Formula & Symmetry & System & Method & no. of unpaired e⁻ (charge +3) & no. of unpaired e⁻ (charge +2) & no. of unpaired e⁻ (charge +1) & no. of unpaired e⁻ (charge 0) & no. of unpaired e⁻ (charge -1) \\
\hline
ZrSiO$_{4}$ & I4$_{1}$/amd, #141 & yttrium dopant on a silicon site (YSi) & r2SCAN & 0.0 & 1 & 0.0 & 1 & 0.0 \\